DFT results

| Formula | Case | Theory | Remark | Result |
|---|---|---|---|---|
| Al(CH3)2Cl on Al/Ni-terminated NiAl(110) with 1.2 iPr-dad nm⁻² preadsorbed | 1.64 nm² cell, iPr-dad: 1,4-diisopropyl-1,4-diazabutadiene | rev-vdW-DF2 | this method missed its lab check on clean surfaces | adsorption energy ΔE_ads (exothermic negative) -1.38 eV |
| C2H4 on the unpassivated (111) face of bixbyite-phase Y2O3 | associative (non-dissociative) adsorption at 0.52 nm⁻² | r2SCAN+rVV10 | - | adsorbate binding energy E_b (more negative = stronger binding) -0.62 eV |
| SiHCl3 on the clean rutile TiO2(110) surface | associative (non-dissociative) adsorption at 0.87 nm⁻² | ωB97M-V//r2SCAN+rVV10 | not checked against measurements; depends on the slab's thickness; at best metastable, as a reacted form is lower in r2SCAN+rVV10 | adsorbate binding energy E_b (more negative = stronger binding) -0.89 eV |
| atomic N adsorbed on GaN(0001), with three Cl for every four top Ga atoms | adsorbate loading of 0.95 per nm² | rev-vdW-DF2//r2SCAN+rVV10 | not checked against measurements; the slab has an unscreened polarization field; at best metastable, as a reacted form is lower in r2SCAN+rVV10; a bond of the surface opens | adsorbate binding energy E_b (more negative = stronger binding) -1.95 eV; ΔE_ads relative to ½ N2(g) 3.21 eV |
| ScBr3(ads) on (Al,Sc)-terminated Al3Sc(111) with CH3CH(CH2)CH3(ads) already present at 3.4 nm⁻² | lateral cell area: 1.16 nm² | RPBE//rev-vdW-DF2 | the same calculation in rev-vdW-DF2 missed its lab check on clean surfaces; the layer rearranges into a higher form than its reference, and a lower one may exist | adsorption energy ΔE_ads (exothermic negative) 1.00 eV; adsorption energy penalty vs. the clean surface (positive = weaker binding) 2.97 eV |
| CF2 adsorbed on fluorinated α-Al2O3(0001) with 5.1 terminal F and 5.1 bridging F per nm² | associative (non-dissociative) adsorption at 0.73 nm⁻² | HSE06-D3//r2SCAN+rVV10 | not checked against measurements | adsorbate binding energy E_b (more negative = stronger binding) -0.96 eV |
| CoCp2 adsorbed on bare Cu2O(111) | associative (non-dissociative) adsorption at 0.81 nm⁻² | r2SCAN+rVV10 | not checked against measurements; partly dissociated, with a bond stretched by over 18%; a dense layer's value rather than a lone molecule's; the surface is metastable, as it has a lower form | adsorbate binding energy E_b (more negative = stronger binding) -1.66 eV |
| H2 adsorbed on Si-terminated TaSi2(10-12) precovered with 15.7 H per nm² | 1.53 nm² cell | RPBE//rev-vdW-DF2 | the same calculation in rev-vdW-DF2 missed its lab check on clean surfaces; the surface itself rearranges; the layer rearranges into a lower form than its reference; the search may have missed a lower arrangement of the layer | adsorption energy ΔE_ads (exothermic negative) 0.02 eV; adsorption energy penalty vs. the clean surface (positive = weaker binding) 0.01 eV |